{"compound": "LaPt2B2C", "space_group": "I4/mmm", "method": "r²SCAN, for the best-conducting or the mean polarisation", "remark": "above a zero of ε1 at 1.23 eV that is too damped to count", "lowest plasmon excitation energy (polarization-averaged or polarized along the best-conducting direction) [eV]": 10.28}
{"compound": "Al9 Er1 Ni3", "space_group": "R32", "method": "r²SCAN, for the best-conducting or the mean polarisation", "remark": "above a zero of ε1 at 0.75 eV that is too damped to count", "lowest plasmon excitation energy (polarization-averaged or polarized along the best-conducting direction) [eV]": 16.25}
{"compound": "Ho5 S7", "space_group": "C2/m", "method": "r²SCAN, for the best-conducting or the mean polarisation", "lowest plasmon excitation energy (polarization-averaged or polarized along the best-conducting direction) [eV]": 1.27}
{"compound": "S5 Sc6", "space_group": "C2/m", "method": "r²SCAN, for the best-conducting or the mean polarisation", "remark": "above a zero of ε1 at 3.44 eV that is too damped to count", "lowest plasmon excitation energy (polarization-averaged or polarized along the best-conducting direction) [eV]": 12.79}
{"compound": "Al4 Ga4 Mn4 Y1", "space_group": "I4/mmm", "system": "wavelength: 555, thickness: 10", "method": "r²SCAN, for the best-conducting or the mean polarisation", "remark": "above a zero of ε1 at 2.49 eV that is too damped to count", "lowest plasmon excitation energy (polarization-averaged or polarized along the best-conducting direction) [eV]": 16.10}
{"compound": "In1 Sc1 Zr2", "space_group": "P4/mmm", "method": "r²SCAN, for the best-conducting or the mean polarisation", "remark": "above a zero of ε1 at 0.42 eV that is too damped to count", "lowest plasmon excitation energy (polarization-averaged or polarized along the best-conducting direction) [eV]": 14.80}
{"compound": "Sr2MgReO6", "space_group": "C2/m", "method": "r²SCAN, for the best-conducting or the mean polarisation", "lowest plasmon excitation energy (polarization-averaged or polarized along the best-conducting direction) [eV]": 1.02}
{"compound": "CaCu5-type YFe5", "method": "r²SCAN, for the best-conducting or the mean polarisation", "lowest plasmon excitation energy (polarization-averaged or polarized along the best-conducting direction) [eV]": 8.54}
{"compound": "La3 Pd2 Rh7", "space_group": "R-3m", "method": "r²SCAN, for the best-conducting or the mean polarisation", "lowest plasmon excitation energy (polarization-averaged or polarized along the best-conducting direction) [eV]": 10.26}
{"compound": "C2 Ga2 Nb3 Ta1", "space_group": "P3m1", "method": "r²SCAN, for the best-conducting or the mean polarisation", "remark": "above a zero of ε1 at 1.61 eV that is too damped to count", "lowest plasmon excitation energy (polarization-averaged or polarized along the best-conducting direction) [eV]": 21.00}
{"compound": "Cu2 Si2 Y1", "space_group": "I4/mmm", "method": "r²SCAN, for the best-conducting or the mean polarisation", "remark": "above a zero of ε1 at 1.14 eV that is too damped to count", "lowest plasmon excitation energy (polarization-averaged or polarized along the best-conducting direction) [eV]": 16.56}
{"compound": "half-Heusler MgNiSb", "space_group": "F-43m", "method": "r²SCAN, for the best-conducting or the mean polarisation", "lowest plasmon excitation energy (polarization-averaged or polarized along the best-conducting direction) [eV]": 2.11}
{"compound": "Hf9W4Se", "space_group": "P63/mmc", "method": "r²SCAN, for the best-conducting or the mean polarisation", "remark": "above a zero of ε1 at 0.47 eV that is too damped to count", "lowest plasmon excitation energy (polarization-averaged or polarized along the best-conducting direction) [eV]": 20.23}
{"compound": "1T-tantalum ditelluride", "space_group": "P-3m1", "method": "r²SCAN, for the best-conducting or the mean polarisation", "remark": "above a zero of ε1 at 2.10 eV that is too damped to count", "lowest plasmon excitation energy (polarization-averaged or polarized along the best-conducting direction) [eV]": 18.65}
{"compound": "Ca2 Ga3 Ge1", "space_group": "Pmm2", "method": "r²SCAN, for the best-conducting or the mean polarisation", "remark": "above a zero of ε1 at 1.19 eV that is too damped to count", "lowest plasmon excitation energy (polarization-averaged or polarized along the best-conducting direction) [eV]": 13.46}
{"compound": "Cu1 Rh4", "space_group": "R-3m", "method": "r²SCAN, for the best-conducting or the mean polarisation", "lowest plasmon excitation energy (polarization-averaged or polarized along the best-conducting direction) [eV]": 9.43}
{"compound": "Nb1 Ni4", "space_group": "I4/m", "method": "r²SCAN, for the best-conducting or the mean polarisation", "remark": "above a zero of ε1 at 1.21 eV that is too damped to count", "lowest plasmon excitation energy (polarization-averaged or polarized along the best-conducting direction) [eV]": 14.06}
{"compound": "Zr5O2", "space_group": "C2/c", "method": "r²SCAN, for the best-conducting or the mean polarisation", "remark": "above a zero of ε1 at 0.35 eV that is too damped to count", "lowest plasmon excitation energy (polarization-averaged or polarized along the best-conducting direction) [eV]": 15.04}
{"compound": "Ge2 Pt1 Tm1", "space_group": "Immm", "method": "r²SCAN, for the best-conducting or the mean polarisation", "remark": "above a zero of ε1 at 1.24 eV that is too damped to count", "lowest plasmon excitation energy (polarization-averaged or polarized along the best-conducting direction) [eV]": 16.95}
{"compound": "Ir2 Mg1 Sn2", "space_group": "P-3m1", "method": "r²SCAN, for the best-conducting or the mean polarisation", "remark": "above a zero of ε1 at 1.84 eV that is too damped to count", "lowest plasmon excitation energy (polarization-averaged or polarized along the best-conducting direction) [eV]": 18.45}
{"compound": "Ge2 La1 Ru2", "space_group": "I4/mmm", "system": "wavelength: 633, thickness: 10", "method": "r²SCAN+rVV10, for the best-conducting or the mean polarisation", "remark": "above a zero of ε1 at 1.51 eV that is too damped to count", "lowest plasmon excitation energy (polarization-averaged or polarized along the best-conducting direction) [eV]": 14.51}
{"compound": "In4 Ir1 La1", "space_group": "Cmcm", "method": "r²SCAN+rVV10, for the best-conducting or the mean polarisation", "lowest plasmon excitation energy (polarization-averaged or polarized along the best-conducting direction) [eV]": 12.33}
{"compound": "Al4 Sc1 V2", "space_group": "I4/mmm", "method": "r²SCAN, for the best-conducting or the mean polarisation", "remark": "above a zero of ε1 at 0.59 eV that is too damped to count", "lowest plasmon excitation energy (polarization-averaged or polarized along the best-conducting direction) [eV]": 16.26}
{"compound": "La5 Si1 Te4", "space_group": "I4/m", "method": "r²SCAN, for the best-conducting or the mean polarisation", "lowest plasmon excitation energy (polarization-averaged or polarized along the best-conducting direction) [eV]": 1.26}
{"compound": "O1 Sn1 Ti3", "space_group": "Pm-3m", "method": "r²SCAN, for the best-conducting or the mean polarisation", "remark": "above a zero of ε1 at 0.70 eV that is too damped to count", "lowest plasmon excitation energy (polarization-averaged or polarized along the best-conducting direction) [eV]": 8.56}
{"compound": "ThCu3", "space_group": "P63/mmc", "method": "r²SCAN, for the best-conducting or the mean polarisation", "remark": "above a zero of ε1 at 0.63 eV that is too damped to count", "lowest plasmon excitation energy (polarization-averaged or polarized along the best-conducting direction) [eV]": 13.05}
{"compound": "Ga1 Pd2 Pr1", "space_group": "Pnma", "method": "r²SCAN, for the best-conducting or the mean polarisation", "remark": "above a zero of ε1 at 1.82 eV that is too damped to count", "lowest plasmon excitation energy (polarization-averaged or polarized along the best-conducting direction) [eV]": 12.27}
{"compound": "Pd2 Sb1 Te1", "space_group": "P-6m2", "method": "r²SCAN, for the best-conducting or the mean polarisation", "remark": "above a zero of ε1 at 3.82 eV that is too damped to count", "lowest plasmon excitation energy (polarization-averaged or polarized along the best-conducting direction) [eV]": 16.77}
{"compound": "antiperovskite La3InC", "method": "r²SCAN, for the best-conducting or the mean polarisation", "remark": "above a zero of ε1 at 0.46 eV that is too damped to count", "lowest plasmon excitation energy (polarization-averaged or polarized along the best-conducting direction) [eV]": 7.35}
{"compound": "Al5 Fe1", "space_group": "I4/mcm", "method": "r²SCAN, for the best-conducting or the mean polarisation", "remark": "above a zero of ε1 at 0.54 eV that is too damped to count", "lowest plasmon excitation energy (polarization-averaged or polarized along the best-conducting direction) [eV]": 16.85}
{"compound": "Ga1 Hf2", "space_group": "I4/mcm", "method": "r²SCAN, for the best-conducting or the mean polarisation", "remark": "above a zero of ε1 at 2.07 eV that is too damped to count", "lowest plasmon excitation energy (polarization-averaged or polarized along the best-conducting direction) [eV]": 16.97}
{"compound": "As2 Mo1 Ti1", "space_group": "Pmc21", "method": "r²SCAN, for the best-conducting or the mean polarisation", "remark": "above a zero of ε1 at 0.92 eV that is too damped to count", "lowest plasmon excitation energy (polarization-averaged or polarized along the best-conducting direction) [eV]": 21.50}